Calculated properties

| Formula | Symmetry | Case | Functional | Remark | Result |
|---|---|---|---|---|---|
| RbAgI2 | I-4m2 | Te replacing I (TeI), 1 in 18 | r2SCAN meta-GGA | - | net μ_spin per cell 1 Bohr magnetons; largest atomic spin magnetic moment 0.438 Bohr magnetons |
| CaZnSi2N4 | I-4 | neutral missing Ca atom (VCa), 40-atom cell | DFT-LDA | - | net μ_spin per cell 1.999 Bohr magnetons; largest atomic spin magnetic moment 0.156 Bohr magnetons |
| BaCrS3 | P63/mmc | Al substituting for Cr, 1 in 6 | OFR2 | doubtful: the result may owe much to the strain of another method's geometry | net μ_spin per cell 7.228 Bohr magnetons |
| Ca2Ta2O7 | Fd-3m | Fe substituting for Ca, 1 in 8 | r2SCAN meta-GGA | - | net μ_spin per cell 4 Bohr magnetons; largest atomic spin magnetic moment 3.573 Bohr magnetons |
| scheelite-type SrMoO4 | I4_1/a | Co replacing Mo (CoMo), 12.5% Co | r2SCAN meta-GGA | doubtful: the run may have ended in a false, metastable or unconverged electronic or spin state | net μ_spin per cell 3 Bohr magnetons; largest atomic spin magnetic moment 1.754 Bohr magnetons |
| K3H2F | I4/mmm | O substituting for F, 1 in 9 | DFT (PBEsol) | - | net μ_spin per cell 0.942 Bohr magnetons; largest atomic spin magnetic moment 0.617 Bohr magnetons |
| Zr2Ti4CrN7 | I4/mmm | Mn substituting for Ti (site 1 of 2), 12.5% Mn | HSE06 hybrid DFT | not the ground state | net μ_spin per cell 9.269 Bohr magnetons; largest atomic spin magnetic moment 4.091 Bohr magnetons |
| Mn2GeI6 | P-31m | neutral Mn vacancy, 27-atom cell | r2SCAN+rVV10 | not the ground state | net μ_spin per cell 23 Bohr magnetons; largest atomic spin magnetic moment 4.601 Bohr magnetons |
| Li4SrAs2 | R-3m | S replacing As (SAs), 1 in 14 | r2SCAN meta-GGA | doubtful | net μ_spin per cell 0.250 Bohr magnetons; largest atomic spin magnetic moment 0.007 Bohr magnetons |
| MgAuF5 | P-1 | neutral Au-on-Mg antisite, 28-atom cell | DFT (PBEsol) | - | net μ_spin per cell 1 Bohr magnetons; largest atomic spin magnetic moment 0.483 Bohr magnetons |
| Ge2ZrTiO6 | R3m | Al replacing Ge (AlGe) (site 2 of 2), 1 in 6 | WC | - | net μ_spin per cell 1 Bohr magnetons; largest atomic spin magnetic moment 0.608 Bohr magnetons |
| ScMnAlS4 | Imma | neutral missing Sc atom (VSc), 28-atom cell | SCAN+rVV10 | doubtful | net μ_spin per cell 0.014 Bohr magnetons; largest atomic spin magnetic moment 4.068 Bohr magnetons |
| β-BiNbO4 | - | Sr replacing Bi (SrBi) (6-fold site), 25% Sr | r2SCAN+rVV10 | - | net μ_spin per cell 1 Bohr magnetons; largest atomic spin magnetic moment 0.177 Bohr magnetons |
| NaSr2LaS4 | P2/m | neutral missing Sr atom (VSr) (site 2 of 2), 32-atom cell | BLYP | - | net μ_spin per cell 2 Bohr magnetons; largest atomic spin magnetic moment 0.381 Bohr magnetons |
| PdSeO3 | - | P replacing O (PO) (3-fold site) in a sheet, 1 in 18 | MS1 | - | net μ_spin per cell 1 Bohr magnetons; largest atomic spin magnetic moment 0.347 Bohr magnetons |
| LiYF4 | I41/a | neutral Y vacancy, 24-atom cell | r2SCAN+D3(BJ) | - | net μ_spin per cell 3 Bohr magnetons; largest atomic spin magnetic moment 0.491 Bohr magnetons |
| CdSiP2 | I-42d | Cu substituting for Si, 1 in 10 | r2SCAN+rVV10 | doubtful: the moment doesn't fit the electron count, so bands are partly filled on this k-mesh | net μ_spin per cell 0.750 Bohr magnetons; largest atomic spin magnetic moment 0.113 Bohr magnetons |
| ordered HfS1.5Se0.5 | P2_1/m | neutral missing S atom (VS) (site 2 of 3), 24-atom cell | BEEF-vdW | doubtful: the moment doesn't fit the electron count, so bands are partly filled on this k-mesh | net μ_spin per cell 1.751 Bohr magnetons; largest atomic spin magnetic moment 0.276 Bohr magnetons |
| wurtzite ZnTe | P63mc | Fe substituting for Zn, 1 in 18 | SOGGA11 | - | net μ_spin per cell 4 Bohr magnetons; largest atomic spin magnetic moment 3.225 Bohr magnetons |
| NaBa4CuC2O10 | I-42m | neutral missing Ba atom (VBa), 36-atom cell | SCAN+rVV10 | - | net μ_spin per cell 2 Bohr magnetons; largest atomic spin magnetic moment 0.487 Bohr magnetons |
| Rb2ScAgF6 | Fm-3m | neutral missing Rb atom (VRb), 30-atom cell | WC | - | net μ_spin per cell 1 Bohr magnetons; largest atomic spin magnetic moment 0.268 Bohr magnetons |
| La3MoO6 | R-3 | neutral Cu at an interstitial site (Cu_i), 40-atom cell | AM05 | not the ground state | net μ_spin per cell 11 Bohr magnetons; largest atomic spin magnetic moment 2.300 Bohr magnetons |
| Rb2PoBr6 | I4/m | neutral missing Br atom (VBr) (3-fold site), 36-atom cell | DFT-LDA | - | net μ_spin per cell 1 Bohr magnetons; largest atomic spin magnetic moment 0.618 Bohr magnetons |
| Rb2ZrF6 | P-3m1 | O replacing F (OF), 1 in 18 | DFT (PBEsol) | - | net μ_spin per cell 1 Bohr magnetons; largest atomic spin magnetic moment 0.827 Bohr magnetons |
| β-FeSi2 | - | Ir replacing Fe (IrFe) (site 1 of 2), 1 in 8 | DFT (PBEsol) | - | net μ_spin per cell 0.999 Bohr magnetons; largest atomic spin magnetic moment 0.182 Bohr magnetons |
| SrCaH2B5O10Cl | P1 | Si replacing B (SiB) (site 5 of 5), 1 in 10 | DFT (PBEsol) | - | net μ_spin per cell 0.999 Bohr magnetons; largest atomic spin magnetic moment 0.212 Bohr magnetons |
| Ga2Al2B3P7 | Cm | neutral P on the B site (PB) (site 3 of 3), 42-atom cell | r2SCAN meta-GGA | doubtful: the moment doesn't fit the electron count, so bands are partly filled on this k-mesh | net μ_spin per cell 0.750 Bohr magnetons; largest atomic spin magnetic moment 0.085 Bohr magnetons |
| HfVF6 | Fm-3m | Nb replacing vanadium (Nb_V), 1 in 4 | SOGGA | doubtful: a missing or small moment may come from starting with too little spin, or none | net μ_spin per cell 5.999 Bohr magnetons |
| Ga2AlB5N8 | R3m | C replacing N (CN) (site 6 of 8), 3.12% C | r2SCAN+rVV10 | doubtful | net μ_spin per cell 0.355 Bohr magnetons; largest atomic spin magnetic moment 0.105 Bohr magnetons |
| ZrFe4Au | F-43m | - | DFT (PBEsol) | - | net μ_spin per cell 29.59 Bohr magnetons; largest atomic spin magnetic moment 1.964 Bohr magnetons |
| monoclinic LaVO4 | - | Ti replacing La (Ti_La), 1 in 4 | r2SCAN meta-GGA | - | net μ_spin per cell 1 Bohr magnetons; largest atomic spin magnetic moment 0.617 Bohr magnetons |
| Ca7Mg2N6 | C2/m | S replacing N (SN) (5-fold site), 1 in 12 | MS-PBEl | - | net μ_spin per cell 0.999 Bohr magnetons; largest atomic spin magnetic moment 0.052 Bohr magnetons |